Computed values

Within DFT-r2SCAN, a dilute P solute in SrGe2 (P-3m1) is found to have an enthalpy of dissolution per P atom of 0.08 eV, a heat of solution of phosphorus at its solubility limit of 1.24 eV, a change in crystal volume on incorporating a single phosphorus impurity of -1.6 Å3 and a change in heat of solution ΔH_sol on going from the elemental reference to saturation of 1.15 eV.
Within DFT-r2SCAN, the dilute limit of P doping in Ge₂Zr (Cmcm, #63) is found to have an enthalpy of dissolution per P atom of -0.24 eV, a heat of solution of phosphorus at its solubility limit of 1.13 eV, a change in crystal volume on incorporating a single phosphorus impurity of -2.6 Å3 and a change in heat of solution ΔH_sol on going from the elemental reference to saturation of 1.37 eV.